{"compound": "TiO₂(B)", "system": "strained +0.75% in shear between [001] and [010]", "experiment": "unstrained TiO2 (phase not stated): static permittivity = 100 (typical value)", "method": "r2SCAN", "static dielectric constant": 29.9}
{"compound": "MgCN2", "space_group": "R-3m", "system": "+1% biaxial strain in the (11-20) plane", "method": "mBEEF", "calculated smallest direct gap [eV]": 5.481}
{"compound": "Na2VI3F", "space_group": "Immm", "method": "HSEsol", "calculated band gap [eV]": 2.35}
{"compound": "Be₂Cd₂ZnTe₅", "space_group": "No. 160", "method": "HSE06", "remark": "without LO-TO splitting", "highest zone-center phonon frequency [cm⁻¹]": 484}